Computed values

BaCaCl4 (P2/c) was studied in r2SCAN+rVV10, where its magnetic moment equals 0.00 μB per atom.

Y3Ir4Ga4 (Immm) was studied in PBE, where its magnetic moment equals 0.00 μB per atom.

FeOCl-type zirconium nitride iodide was studied in rev-vdW-DF2, where its magnetic moment equals 0.00 μB per atom.

Y3Mg2Al9 (Immm) was studied in PBE, where its magnetic moment equals 0.00 μB per atom.

Within PBE, NaSrAlF6 (F-43m) is found to have a magnetic moment of 0.00 μB per atom.

Within vdW-DF-cx, copper(I) iodide (CuI) (C2/m) is found to have a magnetic moment of 0.00 μB per atom.

Within HSE06, Li3TaO4 (P63mc) is found to have a magnetic moment of 0.00 μB per atom.

Within r2SCAN+U, Mn(BF4)F (Cmc21) is found to have a magnetic moment of 0.00 μB per atom.

Within r2SCAN+D3, Sb6O13 (Cm) is found to have a magnetic moment of 0.00 μB per atom.

Within r2SCAN, LuSc3FeCo3 (R-3m) is found to have a magnetic moment of 0.31 μB per atom.

ScTiTaB6 (P-6m2) was studied in PBE, where its magnetic moment equals 0.00 μB per atom.

Tl2PbBr4 (Cc) was studied in r2SCAN+rVV10, where its magnetic moment equals 0.00 μB per atom.

Within PBE, Li6CoAl3 (Pmm2) is found to have a magnetic moment of 0.06 μB per atom.

Cr2Rh4ZnGe (P4/mmm) was studied in PBE, where its magnetic moment equals 0.00 μB per atom.

Within r2SCAN, Cs3Gd2O5 (Pm) is found to have a magnetic moment of 0.00 μB per atom.

SnVF8 (Imm2) was studied in r2SCAN+rVV10, where its magnetic moment equals 0.00 μB per atom.

CaNiO3 (P63/mmc) was studied in r2SCAN+U, where its magnetic moment equals 0.00 μB per atom.

HfOsBe (Pnma) was studied in r2SCAN, where its magnetic moment equals 0.00 μB per atom.

CoBe4B (F-43m) was studied in PBE, where its magnetic moment equals 0.00 μB per atom.

Within r2SCAN+rVV10, TlSe-type InGaTe2 (I4/mcm) is found to have a magnetic moment of 0.00 μB per atom.

RbRh2O4 (P2/m) was studied in r2SCAN (remark: the magnetic order is undecided), where its magnetic moment equals 0.00 μB per atom.

Zn3AsI3 (Pm) was studied in r2SCAN, where its magnetic moment equals 0.00 μB per atom.

Co2Mn3F10 (C2) was studied in r2SCAN+U, where its magnetic moment equals 0.07 μB per atom.

Within r2SCAN+U, BaPbCo2O6 (P312) is found to have a magnetic moment of 0.00 μB per atom.

Within r2SCAN, fluorite-type mercuric fluoride is found to have a magnetic moment of 0.00 μB per atom.

Within PBEsol, LaPd2P2 (I4/mmm) is found to have a magnetic moment of 0.00 μB per atom.

Within r2SCAN, Li2SrGeS4 (I-42m) is found to have a magnetic moment of 0.00 μB per atom.

CsNi2Se2 (I4/mmm) was studied in r2SCAN+rVV10 (remark: the magnetic order is undecided), where its magnetic moment equals 0.49 μB per atom.

In the lab, Sr2MnReO6 (double perovskite, P21/c) shows a saturation moment per atom of 0.28 μB (4.2 K, at 5 T). Within r2SCAN+U, Sr2MnReO6 (R-3) is found to have a magnetic moment of 0.40 μB per atom.

Dy3S3I2Br (C2/m) was studied in PBE (remark: 4f moments left out), where its magnetic moment equals 0.00 μB per atom.

Within r2SCAN, Cs3IrO2 (P4_2/mnm) (remark: the magnetic order is undecided) is found to have a magnetic moment of 0.33 μB per atom.

Cs12Cr5O16F7 (C2) was studied in r2SCAN+U (remark: the magnetic order is undecided), where its magnetic moment equals 0.07 μB per atom.